DFT results

PBE+D3(BJ) gives the (110) surface of rock-salt BaS (Fm-3m) (20.2 Å film) (remark: doubtful: it includes the strain energy of another functional's geometry) a surface energy of 0.84 J/m².
PW91 predicts that B2NP(11-20) surface (R3m, no. 160) (5.8 Å thick) (remark: doubtful: it includes the strain energy of another functional's geometry) has a surface energy of 0.02 J/m².
DFT (PBEsol) gives Si2CGe(010) surface (Cm, no. 8) (8.5 Å thick) an EA of 4.88 eV.
DFT-LDA predicts that hcp iron(0001) surface (5.8 Å thick) (remark: doubtful) has a N(E) within ~0.2 eV of EF of 1.218 states/eV per atom.
HSE06@PBE predicts that the (010) surface of GeSnO4 (Cmmm) (6.6 Å film) has an IP of 9.04 eV.
DFT (PBE) predicts that In2NAs (P3m1) has a N(E) within ~0.4 eV of EF of 0.146 states/eV per atom.
WC gives SnSi2CGe2 (I-4m2, no. 119) (remark: doubtful) a N(E) within ~0.2 eV of EF of 0.314 states/eV per atom.
DFT (PBEsol) gives Mg3ZnGe2Si2N8 (P1) a directional harmonic mean hole mass ⟨1/mh*⟩⁻¹ of 1.509 m₀ and an enthalpy of mixing ΔH_mix from the P21 end members Zn2GeSiN4 and Mg2GeSiN4 of -2.236 meV atom⁻¹.
DFT (PBEsol) gives the neutral point defect V_N (next to 4 Hf and 2 Zr) in hafnium zirconium nitride HfZrN2 (P4/mmm, no. 123) (biaxially strained by -0.8% in the (001) plane, cell of 32 atoms) a N(E) within ~0.4 eV of EF of 0.330 states/eV per atom.
PET-MAD-S 1.6 (machine-learned potential) gives Ge5Si3C4 (Pm, no. 6) a shear modulus (VRH average) of 85.73 GPa and an E_Hill of 209.0 GPa.
DFT (PBE) predicts that an ultrathin sheet of zirconium tin telluride ZrSnTe4 (P2/m, no. 10) (2-layer) has an E_vac − EF of 5.19 eV.
DFT-LDA predicts that the neutral point defect C_Si (site 2 of 3) in V2Si3C5 (P3m1, no. 156) (pure-element reservoirs, 40-atom supercell) (remark: doubtful: it includes the strain energy of another functional's geometry) has a formation enthalpy of 4.23 eV.